| Crystal | Symmetry | System | expt. | Method | Remark | Result |
|---|---|---|---|---|---|---|
| InBPSb(11-20) slab | No. 156 | 7.8 Å film | - | PBE0@PBE | - | computed lowest direct band-gap energy E_dir 2.202 eV |
| manganese iron cobalt boride (MnFe3Co4B4) | No. 38 | - | - | PBEsol | - | magnetic moment 0.8 Bohr magnetons per atom |
| lanthanum yttrium tantalum oxide (LaYTa2O8) | No. 5 | - | - | r2SCAN | - | computed width of the largest electronic gap close to EF 4.612 eV; computed occupied-unoccupied gap 4.612 eV |
| CaC2-I | I4/mmm | (110) surface, 10.8 Å film | - | PBEsol | - | surface energy 0.4 J/m2 |
| 2H-MoSe2 | No. 194 | - | band gap = 1.09 eV (indirect) | HSEsol | - | computed width of the largest electronic gap close to EF 1.328 eV; computed occupied-unoccupied gap 1.328 eV |
| Ta6In5 intermetallic | No. 194 | neutral missing In atom (v_In) (next to 9 Ta), 44-atom cell | - | PBE | - | average outward displacement of the defect's nearest neighbors -0.080 Å; maximum host-atom displacement 0.139 Å |
| tungsten telluride (WTe2) | No. 31 | ultrathin sheet, 1 layer | - | optB88-vdW | - | mean density of states in a window of roughly ±0.2 eV centred on EF 0.172 states/eV per atom |
| WP2 | Cmc21 | (010) surface, 22.3 Å film | - | BLYP | - | workfunction 4.6 eV |
| Mn2GaAl intermetallic | No. 47 | (1 1 0) face, 8.7 Å film | - | PW91 | - | computed Eg 0.0 eV |
| Nb6CN2 | No. 164 | neutral native C interstitial (C_i), 36-atom cell, from the pure elements | - | PBE | doubtful: it includes the strain energy of another functional's geometry | formation energy -0.2 eV |
| lonsdaleite (C) | No. 194 | substitutional P atom (P_C), 1 in 48 | - | PBE+D3 | doubtful: it includes the strain energy of another functional's geometry | substitution energy E_sub 6.0 eV |
| copper aluminum telluride (CuAlTe2) | No. 166 | Cd dopant on a Cu site (Cd_Cu), 1 in 7 | - | MACE-MPA-0 (machine-learned potential) | - | substitution energy E_sub -0.3 eV |
| beta-brass (CuZn) | No. 221 | (1 1 0) face, 6.3 Å film | - | PET-OMat-S (machine-learned potential) | - | surface energy 1.1 J/m2 |
| Sn2S3Se | No. 8 | ultrathin sheet, 2 layers | - | PBE+D3(BJ) | - | harmonic mean of the directional hole effective masses 0.453 m_0 |
| sodium bismuth sulfide (NaBiS2) | No. 166 | (11-20) face, 8.1 Å film | - | PBE | - | surface energy 0.3 J/m2 |
| LaPd5 intermetallic | No. 191 | - | - | PET-OMat-S (machine-learned potential) | - | formation energy from the elements -0.6 eV atom⁻¹ |
| CoNiCu intermetallic | No. 156 | - | - | RPBE | - | magnetic moment 0.7 Bohr magnetons per atom |
| WMoRu6 intermetallic | No. 187 | neutral missing Ru atom (v_Ru) (site 2 of 2), 24-atom cell, from the pure elements | - | PET-OMAD-S (machine-learned potential) | - | formation energy 2.9 eV |
| cadmium zinc telluride (Cd2ZnTe3) | No. 156 | In dopant on a Zn site (In_Zn), 1 in 4 | - | PBEsol | - | computed width of the largest electronic gap close to EF 0.347 eV; computed occupied-unoccupied gap 0.000 eV |
| glaserite-type K3NaSe2O8 | - | - | - | rev-vdW-DF2 | - | computed width of the largest electronic gap close to EF 3.936 eV; computed occupied-unoccupied gap 3.936 eV |
| tantalum tungsten silicide (TaW3Si8) | No. 69 | Al dopant on a Si site (Al_Si) (next to 5 Si and 5 W), 1 in 16 | - | PBE | - | substitution energy E_sub 0.2 eV |
| bcc Fe | Im-3m | (110) surface, 5.9 Å film | Fe (bcc, Im-3m): mean surface energy = 2.1 J/m² | EAM (force field) | - | surface energy 1.7 J/m2 |
| RuNiGeSi | No. 4 | - | - | r2SCAN | - | unit-cell parameter a 4.643 Å; unit-cell parameter b 4.645 Å; c 4.707 Å |
| tin germanide (SnGe) | No. 69 | (1 0 0) face, 5.5 Å film | - | PBE | - | surface energy 0.4 J/m2 |